Simulation summary

* a-Si3N4 terminated by F (4.3 nm⁻²) and NH (4.3 nm⁻²), C atom (bonded to 3 H and Al; one of 3 alike) of intact adsorbed AlMe3, θ = 0.86 nm⁻²: r²SCAN on r²SCAN+rVV10 geometries (remark: one small patch, and a learned potential made the glass; the surface is metastable, as it has a lower form) ground-state QTAIM charge of C -0.59 e, final-state partial charge on C from Bader analysis, including the charge of the core hole -1.32 e, core-hole-induced increase in the adsorbate's Bader electron count (overestimates CT) 0.07, range (max − min) of C 1s shifts over like atoms in the initial-state approximation 0.41 eV
* TiO2(101) (anatase, clean surface), C atom (bonded to N and 2 C; C-N 1.36 Å, C-C 1.40 to 1.41 Å) of intact adsorbed benzotriazole, θ = 0.86 nm⁻²: r²SCAN on r²SCAN+rVV10 geometries ground-state QTAIM charge of C 0.49 e, final-state partial charge on C from Bader analysis, including the charge of the core hole -0.83 e, core-hole-induced increase in the adsorbate's Bader electron count (overestimates CT) 0.10
* bare Cu(111) surface, C atom (bonded to 3 H and C; C-C 1.52 Å; one of 2 alike) of intact adsorbed Ti(OiPr)4, θ = 0.67 nm⁻²: r²SCAN on r²SCAN+rVV10 geometries (remark: the hole is probably overscreened in this small cell; a charge-transfer final state, so the main line may lie higher) final-state partial charge on C from Bader analysis, including the charge of the core hole -1.18 e, core-hole-induced increase in the adsorbate's Bader electron count (overestimates CT) 0.69
* amorphous Ta2O5 with 4.7 OH per nm², C atom (in C4H12N2Ti; bonded to 3 H and N; one of 4 alike) of the adsorbed product of the step O-H* + O-Ti(NMe2)3* → (O)2Ti(NMe2)2* + HNMe2 (earlier: Ti(NMe2)4 binds at O-H and loses NMe2 as HNMe2), coverage 0.79 per nm²: r²SCAN on r²SCAN+rVV10 geometries (remark: one small patch, and a learned potential made the glass; the surface is metastable, as it has a lower form; the product may have lower forms) ground-state QTAIM charge of C 0.32 e, final-state partial charge on C from Bader analysis, including the charge of the core hole -0.77 e, core-hole-induced increase in the adsorbate's Bader electron count (overestimates CT) 0.15, range (max − min) of C 1s shifts over like atoms in the initial-state approximation 0.16 eV
* hydroxylated monoclinic HfO2(-111), with 2.3 terminal OH and 2.3 bridging OH per nm², C atom (bonded to 3 H and C; one of 6 alike) of intact adsorbed W(NtBu)2(NMe2)2, coverage 0.57 per nm²: r²SCAN on r²SCAN+rVV10 geometries (remark: at best metastable, as a reacted form is lower) ground-state QTAIM charge of C 0.01 e, final-state partial charge on C from Bader analysis, including the charge of the core hole -1.09 e, core-hole-induced increase in the adsorbate's Bader electron count (overestimates CT) 0.12, range (max − min) of C 1s shifts over like atoms in the initial-state approximation 0.28 eV
* (101) surface of α-cristobalite SiO2 with a single-silanol density of 4.9 nm⁻², C atom (in C10H10O3Sc; bonded to H, O and 2 C; one of 2 alike) of the adsorbed product of the step O-Sc(C5H5)2* + O3 → O-Sc(C5H5)(C5H5O3)* (earlier: ScCp3 binds at O-H and loses Cp as CpH), θ = 0.61 nm⁻²: r²SCAN on r²SCAN+rVV10 geometries (remark: the product may have lower forms) ground-state QTAIM charge of C 0.39 e, final-state partial charge on C from Bader analysis, including the charge of the core hole -0.59 e, core-hole-induced increase in the adsorbate's Bader electron count (overestimates CT) 0.09
* OH-terminated amorphous Al2O3 (7.2 OH nm⁻²), C atom (bonded to H and 2 C; C-C 1.41 Å; one of 3 alike) of adsorbed MgCp2 (with a ligand detached from its metal), θ = 0.90 nm⁻²: r²SCAN on r²SCAN+rVV10 geometries (remark: one small patch, and a learned potential made the glass; the surface is metastable, as it has a lower form; partly dissociated, with a bond stretched by over 18%; a bond of the surface opens) ground-state QTAIM charge of C 0.01 e, final-state partial charge on C from Bader analysis, including the charge of the core hole -1.24 e, core-hole-induced increase in the adsorbate's Bader electron count (overestimates CT) 0.11, range (max − min) of C 1s shifts over like atoms in the initial-state approximation 0.14 eV
* clean AlN(10-10) surface, C atom (in C4H12N2Sn; bonded to 3 H and N; C-N 1.44 Å; one of 2 alike) of reacted Sn(NMe2)4 (split into C4H12N2Sn (on Al and N), C2H6N (on Al and N) and C2H6N (on Al)), θ = 0.59 nm⁻²: r²SCAN on r²SCAN+rVV10 geometries (remark: other products may be lower) ground-state QTAIM charge of C 0.39 e, final-state partial charge on C from Bader analysis, including the charge of the core hole -0.76 e, core-hole-induced increase in the adsorbate's Bader electron count (overestimates CT) 0.16, range (max − min) of C 1s shifts over like atoms in the initial-state approximation 0.29 eV
* adsorbate-free Ge(100) with buckled Ge-Ge dimers in a p(2×2) arrangement, C atom (bonded to 2 O and C) of intact adsorbed EtCOOH, θ = 0.78 nm⁻²: r²SCAN on r²SCAN+rVV10 geometries (remark: less sure, as electrons probably drifted into a level that the hole pulls down) final-state partial charge on C from Bader analysis, including the charge of the core hole 0.39 e, core-hole-induced increase in the adsorbate's Bader electron count (overestimates CT) 0.72
* hydroxylated (0001) surface of hexagonal La2O3 with 10.0 OH groups per nm², C atom (in C12H29N3Ta; bonded to 3 H and C; one of 7 alike) of the adsorbed product of the step O-H* + Ta(NtBu)(NEt2)3 → O-Ta(NtBu)(NEt2)2* + HNEt2, θ = 0.83 nm⁻²: r²SCAN on r²SCAN+rVV10 geometries (remark: one of several forms of this termination; the surface is metastable, as it has a lower form; the product may have lower forms) ground-state QTAIM charge of C -0.03 e, range (max − min) of C 1s shifts over like atoms in the initial-state approximation 0.61 eV
* bare W(110), C atom (bonded to H, O and 2 C) of intact adsorbed AlMe2(OiPr), coverage 0.88 per nm²: r²SCAN on r²SCAN+rVV10 geometries (remark: at best metastable, as a reacted form is lower) ground-state QTAIM charge of C 0.50 e, final-state partial charge on C from Bader analysis, including the charge of the core hole -0.60 e, core-hole-induced increase in the adsorbate's Bader electron count (overestimates CT) 0.54
* clean RuAl(110) surface, C atom (bonded to H and 2 C, and to Ru and Al of the surface) of intact adsorbed CoCp2, θ = 1.00 nm⁻²: r²SCAN on r²SCAN+rVV10 geometries (remark: partly dissociated, with a bond stretched by over 18%; may be in another magnetic state; at best metastable, as a reacted form is lower) ground-state QTAIM charge of C -0.35 e, final-state partial charge on C from Bader analysis, including the charge of the core hole -1.26 e, core-hole-induced increase in the adsorbate's Bader electron count (overestimates CT) 0.85
* bare C54-TiSi2(001), C atom (bonded to O and Co, and to 2 Si and Ti of the surface; one of 4 alike) of intact adsorbed dicobalt hexacarbonyl tert-butylacetylene, coverage 0.64 per nm²: r²SCAN on r²SCAN+rVV10 geometries (remark: the thin slab distorts; the surface is metastable, as it has a lower form; partly dissociated, with a bond stretched by over 18%) ground-state QTAIM charge of C -0.51 e, final-state partial charge on C from Bader analysis, including the charge of the core hole -0.97 e, core-hole-induced increase in the adsorbate's Bader electron count (overestimates CT) 0.97, range (max − min) of C 1s shifts over like atoms in the initial-state approximation 0.30 eV
* Br-terminated Si(100)-(2×1) (one Br per dimer atom), C atom (in CH3AlCl; bonded to 3 H and Al) of reacted AlMe2Cl (split into CH3AlBrCl (with Br from the slab, with no bond to the surface) and CH3 (on Si)), θ = 0.85 nm⁻²: r²SCAN on r²SCAN+rVV10 geometries (remark: other products may be lower) ground-state QTAIM charge of C -0.73 e, final-state partial charge on C from Bader analysis, including the charge of the core hole -1.41 e, core-hole-induced increase in the adsorbate's Bader electron count (overestimates CT) 0.15
* 4H-SiC (P63mc), As on Si's site next to P on Si's site, 4H polytype, charge 0, on the Si site with 4 C at 1.88 to 1.89 Å and the Si site with 4 C at 1.89 to 1.90 Å: DFT-r2SCAN Bader charge of one C atom 1.4 Å from the defect center -2.38 e, Bader charge of one C atom 2.1 Å from the defect center -2.36 e, average partial charge from Bader analysis of 2 carbon atoms 2.6 Å away from the defect center -2.31 e, average partial charge from Bader analysis of 2 silicon atoms 2.6 Å away from the defect center 2.75 e, average partial charge from Bader analysis of 2 carbon atoms 3.0 Å away from the defect center -2.53 e, Bader charge of one C atom 3.4 Å from the defect center -2.35 e
* bare Pt(111) surface, C atom (in C9H15Pt; bonded to 3 H and Pt; 5.8 Å above the adsorbate-free surface's top heavy atom; one of 2 alike) of the adsorbed product of the step Pt(MeCp)Me3 → C9H15Pt* + H* (Pt(MeCp)Me3 dissociates at a C-H bond of the ring's methyl), θ = 0.94 nm⁻²: r²SCAN on r²SCAN+rVV10 geometries (remark: the program warned about the relaxation's electronic state; the product may have lower forms) ground-state QTAIM charge of C -0.08 e
* H-covered Ru(0001) (θ = 1 ML, fcc sites), C atom (bonded to 3 H and C; one of 4 alike) of intact adsorbed SiH2(NEt2)2, θ = 0.63 nm⁻²: r²SCAN on r²SCAN+rVV10 geometries (remark: at best metastable, as a reacted form is lower) ground-state QTAIM charge of C 0.03 e, final-state partial charge on C from Bader analysis, including the charge of the core hole -1.10 e, core-hole-induced increase in the adsorbate's Bader electron count (overestimates CT) 0.40, range (max − min) of C 1s shifts over like atoms in the initial-state approximation 0.21 eV
* bare GaN(10-10), C atom (bonded to H and 2 C; C-C 1.39 Å) of intact adsorbed pyridine, coverage 1.01 per nm²: r²SCAN on r²SCAN+rVV10 geometries (remark: less sure, as electrons probably drifted into a level that the hole pulls down) final-state partial charge on C from Bader analysis, including the charge of the core hole -1.21 e, core-hole-induced increase in the adsorbate's Bader electron count (overestimates CT) 0.31
* clean Y2O3(111) (bixbyite, space group Ia-3), C atom (in C2H5O; bonded to 3 H and C) of reacted EtOH (split into C2H5O (on Y) and H (on O)), θ = 0.52 nm⁻²: r²SCAN on r²SCAN+rVV10 geometries (remark: other products may be lower) ground-state QTAIM charge of C -0.06 e, final-state partial charge on C from Bader analysis, including the charge of the core hole -1.12 e, core-hole-induced increase in the adsorbate's Bader electron count (overestimates CT) 0.13
* bare NiSi(010), in the setting Pnma, whose b is the shortest axis, C atom (bonded to 3 C) of intact adsorbed Ru(EtCp)2, coverage 0.44 per nm²: r²SCAN on r²SCAN+rVV10 geometries (remark: the thin slab distorts; the surface is metastable, as it has a lower form; partly dissociated, with a bond stretched by over 18%) ground-state QTAIM charge of C -0.07 e, final-state partial charge on C from Bader analysis, including the charge of the core hole -1.19 e, core-hole-induced increase in the adsorbate's Bader electron count (overestimates CT) 0.74
* zincblende gallium arsenide (F-43m, #216), Se_As–C_As center, charge 0, atom: C with 4 Ga at 2.02 to 2.06 Å, part of the defect: DFT-r2SCAN C Bader charge q (ground state) -1.24 e
* bare Mo(110) surface, C atom (bonded to 3 H and N; one of 6 alike) of intact adsorbed HfCp(NMe2)3, θ = 0.89 nm⁻²: r²SCAN on r²SCAN+rVV10 geometries (remark: partly dissociated, with a bond stretched by over 18%) ground-state QTAIM charge of C 0.36 e, range (max − min) of C 1s shifts over like atoms in the initial-state approximation 0.57 eV